formula  space group  method  remark  highest zone-center phonon [cm-1]
β-Ba₃Y(BO₃)₃  -  r2SCAN meta-GGA  without LO-TO splitting  1284
CuCrHfS4  Imma  r2SCAN meta-GGA  without LO-TO splitting  396
BaMn(CO3)F2  P63/m  r²SCAN+U  without LO-TO splitting  1465
Mo₂GaC MAX phase  P6₃/mmc  r2SCAN meta-GGA  without LO-TO splitting  609
Sr2RhO4  I41/acd  r2SCAN meta-GGA  without LO-TO splitting  660
Cs2NaAgF6  Fm-3m  r2SCAN meta-GGA  without LO-TO splitting  433
monoclinic Ag₂HgSiTeS₃  Cm  r²SCAN+rVV10  without LO-TO splitting  512
triclinic CoNi₇Si₈  P-1  r2SCAN meta-GGA  without LO-TO splitting  423
monoclinic Ca₂Ta₂O₇  C2/m  r2SCAN meta-GGA  without LO-TO splitting  906
trigonal SrB₁₂H₁₂  P31c  r2SCAN meta-GGA  without LO-TO splitting  2611
monoclinic Mg(BF₄)₂  C2/m  r²SCAN+rVV10  without LO-TO splitting  1230
rhombohedral Rb₃Sc₃HfSe₈  R-3m  r²SCAN+rVV10  without LO-TO splitting  286
rhombohedral Sr₇CaPd₂O₁₂  R32  r2SCAN meta-GGA  without LO-TO splitting  551
Ca7NbSi4O17F  Pc  r2SCAN meta-GGA  without LO-TO splitting  1063
orthorhombic Ba₂CdAs₂  Cmc2₁  r²SCAN+rVV10  without LO-TO splitting  165
monoclinic Li₂In₂GeS₆  Cc  r2SCAN meta-GGA  without LO-TO splitting  440